First-principles data

Q: What does r2SCAN+rVV10 give for C6H5Cl3Se in P-1, #2?
A: The carbon 2p occupation number per atom is 3.1, the hydrogen 1s occupation number per atom is 0.7, the occupied H 1s band centre relative to the VBM is -5.17 eV, the selenium 4p occupation number per atom is 3.1, the chlorine 3p occupation number per atom is 5.3 and the occupied Cl 3p band centre relative to the VBM is -2.04 eV.

Task: estimate the r2SCAN result for CsK2Ho(PO4)2 in P-3m1.
Answer: phosphorus 3p occupation number per atom 1.1, occupied P 3p band centre relative to the VBM -4.72 eV, oxygen 2p occupation number per atom 5.1 and occupied O 2p band centre relative to the VBM -2.41 eV

Task: estimate the r2SCAN result for CaCu2GaAl in Imm2, #44.
Answer: copper 3d occupation number per atom 9.7, centre of gravity of the occupied Cu 3d states with respect to the Fermi energy -3.21 eV, gallium 4s occupation number per atom 1.3, centre of gravity of the occupied Ga 4s states with respect to the Fermi energy -6.46 eV, gallium 4p occupation number per atom 2.8 and centre of gravity of the occupied Ga 4p states with respect to the Fermi energy -2.61 eV

Q: What does r2SCAN give for Y6In3Al in P21/m?
A: The yttrium 4d occupation number per atom is 2.1, the centre of gravity of the occupied Y 4d states with respect to the Fermi energy is -1.57 eV, the indium 5s occupation number per atom is 1.2, the centre of gravity of the occupied In 5s states with respect to the Fermi energy is -5.79 eV, the indium 5p occupation number per atom is 2.3 and the centre of gravity of the occupied In 5p states with respect to the Fermi energy is -1.92 eV.

Q: What does r2SCAN+rVV10 give for Sn5SbSe7 in Cmcm, #63?
A: The selenium 4p occupation number per atom is 4.5 and the centre of gravity of the occupied Se 4p states with respect to the Fermi energy is -3.18 eV.

Q: What does r2SCAN give for ZrTa2Ir2Ga2 in R-3m, #166?
A: The zirconium 4d occupation number per atom is 3.1, the centre of gravity of the occupied Zr 4d states with respect to the Fermi energy is -2.03 eV, the tantalum 5d occupation number per atom is 3.8, the centre of gravity of the occupied Ta 5d states with respect to the Fermi energy is -3.20 eV, the iridium 5d occupation number per atom is 7.8 and the centre of gravity of the occupied Ir 5d states with respect to the Fermi energy is -3.92 eV.

Q: What does r2SCAN give for PtRh5Te8 in F-43m, #216?
A: The platinum 5d occupation number per atom is 9.1, the centre of gravity of the occupied Pt 5d states with respect to the Fermi energy is -3.15 eV, the rhodium 4d occupation number per atom is 8.4, the centre of gravity of the occupied Rh 4d states with respect to the Fermi energy is -2.58 eV, the tellurium 5s occupation number per atom is 1.8 and the centre of gravity of the occupied Te 5s states with respect to the Fermi energy is -11.83 eV.

Task: estimate the r2SCAN result for Sr6Sn5N2 in Pmmn.
Answer: tin 5s occupation number per atom 1.5, centre of gravity of the occupied Sn 5s states with respect to the Fermi energy -7.14 eV, tin 5p occupation number per atom 3.2, centre of gravity of the occupied Sn 5p states with respect to the Fermi energy -2.01 eV, nitrogen 2p occupation number per atom 4.6 and centre of gravity of the occupied N 2p states with respect to the Fermi energy -2.44 eV